Computed values

ZnBe3O4 (I-42m) (calculated at 300 K) was studied in r2SCAN, where its median free path ℓ of the phonons that carry heat equals 140 nm, its median group velocity of heat-carrying phonons equals 4.7 km/s and its thermal-conductivity-weighted median phonon lifetime equals 29 ps.
Within r2SCAN, NaBeAs (P63/mmc) (at 600 K) is found to have a median free path ℓ of the phonons that carry heat of 11 nm, a median group velocity of heat-carrying phonons of 3.2 km/s and a thermal-conductivity-weighted median phonon lifetime of 3.5 ps.
Sr2Fe3O3Se2 (Pbam) (calculated at 600 K) was studied in r2SCAN, where its median free path ℓ of the phonons that carry heat equals 4.1 nm, its median group velocity of heat-carrying phonons equals 2.5 km/s and its thermal-conductivity-weighted median phonon lifetime equals 1.6 ps.
SrYScTe4 (P2/m) (at 600 K) was studied in r²SCAN+rVV10, where its median free path ℓ of the phonons that carry heat equals 10 nm, its median group velocity of heat-carrying phonons equals 1.6 km/s and its thermal-conductivity-weighted median phonon lifetime equals 7.0 ps.